First-principles data

Crystal & Case & Method & Remark & Shorter of the two new Ge-F bond lengths in the product [Å] & d(Ge-F) of the newly formed bond in the product, longer of two [Å] \\
\hline
Si0.5Ge0.5(100)-2×1 with one F saturating the dangling bond of each dimer atom & etch step (*Ge)(*Si)GeF2 + F2(g) → (*Si)GeF3 + *GeF (F2 breaking the Ge-Ge back bond; once the site has reacted with 1 F2), at the Ge coordinated before reaction to two F (1.72, 1.78 Å), one Si (2.40 Å) and one Ge (2.43 Å), the 2.43 Å bond breaking, 1.22 nm² cell & r²SCAN+rVV10 & one random arrangement of the alloy & 1.77 & 1.86 \\